aluminum monotelluride (AlTe) (No. 12); r2SCAN+rVV10; depth of the monolayer conduction band minimum below the vacuum level: 3.08 eV; monolayer thickness t (top to bottom atomic plane): 5.67 angstrom; bulk interlayer spacing: 7.78 angstrom; d<sub>min</sub> (interlayer, atom to atom): 4.07 angstrom
Ba<sub>2</sub>CrO<sub>4</sub>(001) surface (No. 62), outermost layer Ba, subsurface 2 O, from the bulk band edges; r2SCAN+U; E<sub>vac</sub> − E<sub>CBM</sub>: 0.51 eV
Ca2Ge (Pnma), interstitial Li, in the growth that favours it most; r2SCAN with HSE06 band edges; E<sub>f</sub>(q = +1, E<sub>F</sub> = E<sub>VBM</sub>): 0.47 eV; E<sub>f</sub>(q = 0, E<sub>F</sub> = E<sub>VBM</sub>): 1.20 eV
MgNiO2 (I41/amd), (101) surface, ending in MgO over NiO; r2SCAN+U; outward shift δz of outer Mg atoms with respect to mid-slab: -0.10 angstrom; outward shift δz of outer O atoms with respect to mid-slab: 0.01 angstrom
HgBeS<sub>2</sub> (No. 33), S vacancy, 4a site at (0.11, 0.16, 0.6); r2SCAN with HSE06 band edges (remark: further charges may be stable); (2+/0) thermodynamic transition level above the valence band edge: 1.07 eV; (2+/0) thermodynamic transition level below the conduction band edge: 1.51 eV; (0/2−) thermodynamic transition level above the valence band edge: 2.46 eV; (0/2−) thermodynamic transition level below the conduction band edge: 0.12 eV
Al (Fm-3m), Zn migration by the vacancy mechanism, fcc, on Al's site, paired with a vacancy of Al; r²SCAN; migration barrier in all three dimensions: 0.72 eV; highest solute-jump saddle-point energy E<sub>sp</sub>: 0.46 eV; diffusivity activation energy E<sub>A</sub>: 1.44 eV; formation energy of a vacancy: 0.79 eV; binding energy of the solute-vacancy pair (positive when bound): 0.07 eV [observed: Al (Fm-3m): activation energy of diffusion = 1.34 eV (for Zn, radioisotope tracer)]
strontium magnesium fluoride (SrMgF<sub>4</sub>) (No. 36), Sc incorporated on the Mg sublattice; HSE; (+/0) thermodynamic transition level above the valence band edge: 8.17 eV; (+/0) thermodynamic transition level below the conduction band edge: 0.96 eV; (0/−) thermodynamic transition level above the valence band edge: 8.70 eV; (0/−) thermodynamic transition level below the conduction band edge: 0.43 eV
Li5La5Si4N12 (P-4b2), O on N's site, site 8i at 0.03 0.33 0.81; HSE (remark: further charges may be stable); (+/0) thermodynamic transition level above the valence band edge: 3.48 eV; (+/0) thermodynamic transition level below the conduction band edge: 0.06 eV
PZT 80/20 (Pb<sub>5</sub>Zr<sub>4</sub>TiO<sub>15</sub>) (No. 8), Pb vacancy, Wyckoff position 2a at (-0.0, 0, 0.8), chemical potentials most favourable to the defect; r2SCAN with HSE06 band edges; energy of defect formation with the Fermi level at the gap centre: 0.04 eV
Bi<sub>3</sub>PdO<sub>7</sub> (No. 20); r²SCAN; ΔH<sub>f</sub>: -0.99 eV atom⁻¹
post-perovskite magnesium metagermanate(001) surface, outermost layer MgO, subsurface O, from the bulk band edges; r²SCAN; E<sub>vac</sub> − E<sub>CBM</sub>: 3.11 eV
bulk 2H-tungsten disulfide, interstitial Cl diffusion, 1- charge state; HSE (remark: r2SCAN's barrier changed by -0.32 eV from the smaller supercell to the larger, so it may not be converged in the cell's size; r2SCAN's value in the smaller cell, where this and the later corrections are taken, differs from the larger cell's by 0.30 eV; this method missed its lab check); migration barrier in the (0 0 1) plane: 1.51 eV
Ga<sub>3</sub>Al<sub>2</sub>P<sub>3</sub>S<sub>3</sub> (No. 25), Mg incorporated on the Ga sublattice, Wyck. 2h, x/a = 0.5, y/b = 0.17, z/c = 0.49; r2SCAN with HSE06 band edges; (0/−) thermodynamic transition level above the valence band edge: 0.14 eV; (0/−) thermodynamic transition level below the conduction band edge: 2.53 eV
Ti<sub>3</sub>ZnO(130) surface (No. 63), outermost layer Zn, subsurface 3 Ti; r²SCAN; outward shift δz of outer Zn atoms with respect to mid-slab: -0.04 angstrom
SrBi<sub>3</sub> (No. 221), neutral Bi vacancy, Bi-rich limit; r2SCAN+rVV10; defect formation energy (no ionic relaxation): 0.67 eV
AgAl3(BO3)4 (R32), (10-11) surface, ending in O over O and Al and, on the other side, ending in O over O and B; r²SCAN; mean surface energy γ: 0.69 J m⁻²; mean surface stress (f<sub>xx</sub> + f<sub>yy</sub>)/2 (tension positive): 2.6 N/m